First-principles data

r2SCAN gives (Mg, Hf)-codoped wurtzite AlN (25% and 25% of cation sites, respectively) with alternating doped and undoped basal planes (stress-free, Al24Mg12Hf12N48 cell, uniform polarization reversal through the layered hexagonal structure) (remark: the same calculation in r2SCAN+rVV10 missed its lab check; real films switch at far lower fields) an intrinsic coercive field from the path's steepest slope (forward) of 11.3 MV/cm and an intrinsic coercive field from the path's steepest slope (backward) of 11.3 MV/cm.